* Cd₄Se₃Te in Cm, #8, under biaxial strain of +2.4% in the (100) plane, other dimensions fixed: HSE06@PBE calculated band gap 1.03 eV
* AsCuLiRb in P2₁/m, #11, biaxially strained by +3% in the (001) plane: hybrid DFT (HSE06) calculated band gap 1.19 eV
* PtPdSi2 in P21/m, -3% biaxial strain in the (100) plane, other dimensions held: optB88-vdW calculated band gap 0.00 eV
* Ir₃Ni₄ in Imm2, #44: hybrid DFT (HSE06) calculated band gap 0.00 eV